DFT results

LDA on r2SCAN+rVV10 geometries run on a free-standing (0001) film of 7 cation layers cut from wurtzite (P63mc) AlN, 2×2 cell, with 3 × (OH⁻ added on the positive face and H⁺ added on the negative face), doped with 1 In for Al per 33 Å² cell, dopants in the outermost cation layer at the polarization's negative face (remark: the same calculation in r2SCAN+rVV10 missed its lab check) finished: In segregation energy relative to the film center, negative when favorable = -0.089 eV per In
PBEsol on r2SCAN+rVV10 geometries run on free-standing (100) slab of polar orthorhombic (Pca21) Hf₀.₅Zr₀.₅O₂ with 6 cation layers, c as polar axis, alternating Hf and Zr planes, 1×2 cell, no passivation, 2 In for Hf with 1 O vacancy per cell of 51 Å², dopants in the top cation layer at the face lower in vacuum level before doping (remark: the same calculation in r2SCAN+rVV10 missed its lab check; the doped film is only metastable; the doped film is only metastable with the dopants in the middle; includes a rearrangement of a face with the dopants in the middle) finished: In segregation energy relative to the film center, negative when favorable = -0.635 eV per In